Compound, Space group, Case, Theory, Remark, γ_surf [J/m^2]
AlSb, "Cm, No. 8", "(010) slab, 9.6 Å slab", HISS, doubtful: it includes the strain energy of another functional's geometry, 0.15
GaInTe3, "P2_1/c, No. 14", "(001) slab, 22.1 Å slab", rMS-RPBEl, doubtful: it includes the strain energy of another functional's geometry, 0.19
Al3MoTi2, "Cmmm, No. 65", "(100) slab, 4.1 Å slab", DFT-HSE06, doubtful: it includes the strain energy of another functional's geometry, 1.75
Ti3Rh, Cmcm, "(001) surface, 17.5 Å film", r²SCAN+SOC, doubtful: it includes the strain energy of another functional's geometry, 2.19
In2SeS, P2/m, "(100) surface, 9.3 Å film", DFT-PBEsol, -, 0.49
Hg4CdSe4Te, "I-4m2, No. 119", "(100) slab, 6.6 Å slab", vdW-DF-cx, doubtful: it includes the strain energy of another functional's geometry, 0.32
Mo2FeKO8, "P-3m1, No. 164", "(10-10) slab, 14.8 Å slab", DFT-HSE06, -, 1.91
Ag2Cu3, P4/mmm, "(100) surface, 9.8 Å film", EAM (force field), -, 1.19
AlP, "P4_2/mnm, No. 136", "(001) slab, 7.8 Å slab", DFT-r2SCAN, -, 0.95
Au3Ni4, "I4/mmm, No. 139", "(100) slab, 6.9 Å slab", vdW-DF2, doubtful: it includes the strain energy of another functional's geometry, 1.05
Sr2Ba5, "R-3m, No. 166", "(11-20) slab, 10.2 Å slab", DFT-PBEsol, -, 0.38
Cu2NiCo2, "R-3m, No. 166", "(10-11) slab, 6.4 Å slab", vdW-DF2, doubtful: it includes the strain energy of another functional's geometry, 1.77
La3PSe2, "C2/m, No. 12", "(010) slab, 12.7 Å slab", DFT-PBEsol, -, 1.29
CoBaO2, "P3_121, No. 152", "(10-10) slab, 16.4 Å slab", MACE-MPA-0 (machine-learned potential), -, 0.80
TlSe-type InGaSe2, I4/mcm, "(100) surface, 4.1 Å film", TM, doubtful: it includes the strain energy of another functional's geometry, 0.38
Zr2MgN3, "Pnma, No. 62", "(001) slab, 14.3 Å slab", HSEsol, doubtful: it includes the strain energy of another functional's geometry, 2.66
Cr2FeS4, "C2/m, No. 12", "(010) slab, 7.8 Å slab", MACE-MPA-0 (machine-learned potential), -, 0.49
Pt7ZrGe2, "I4/mmm, No. 139", "(100) slab, 8.0 Å slab", mBEEF, doubtful: it includes the strain energy of another functional's geometry, 1.85
TaGaO4, "Pna2_1, No. 33", "(100) slab, 8.4 Å slab", MACE-MPA-0 (machine-learned potential), -, 0.91
Rh3HfGe2, "P6_3/mmc, No. 194", "(10-10) slab, 3.7 Å slab", DFT-HSE06, doubtful: it includes the strain energy of another functional's geometry, 1.99
Ag2Au2Mg3, "R-3m, No. 166", "(10-11) slab, 11.7 Å slab", DFT-PBEsol, -, 1.20
Y3N2, "R-3m, No. 166", "(11-20) slab, 6.9 Å slab", GAM, doubtful: it includes the strain energy of another functional's geometry, 1.27
NiZr4P, "P4/mcc, No. 124", "(101) slab, 4.1 Å slab", SevenNet-l3i5 (machine-learned potential), -, 1.39
KHS, "R3m, No. 160", "(11-20) slab, 4.9 Å slab", MACE-MPA-0 (machine-learned potential), -, 0.24
Ag3Zn3Ga2, C2/m, "(010) surface, 6.8 Å film", PET-OMAD-S (machine-learned potential), -, 1.00
Ir2ZnGa, P4/mmm, "(110) surface, 12.7 Å film", DFT-HSE06, doubtful: it includes the strain energy of another functional's geometry, 2.12
Pt3Ni2Al, Cmmm, "(010) surface, 11.6 Å film", DFT-PBEsol, -, 2.25
Sc5Sb4S, "I4/mmm, No. 139", "(100) slab, 4.0 Å slab", DFT-r2SCAN, -, 0.88
NbCaB4, "P6/mmm, No. 191", "(11-20) slab, 6.2 Å slab", DFT-HSE06, doubtful: it includes the strain energy of another functional's geometry, 2.73
AlNiSc, "P-62m, No. 189", "(10-10) slab, 5.9 Å slab", DFT-HSE06, doubtful: it includes the strain energy of another functional's geometry, 1.84
MgCd2S2Te, P3m1, "(11-20) surface, 6.4 Å film", HISS+SOC, doubtful: it includes the strain energy of another functional's geometry, 0.38
Cd2Zn3S3Se2, Imm2, "(100) surface, 7.9 Å film", Stillinger-Weber (force field), -, 0.97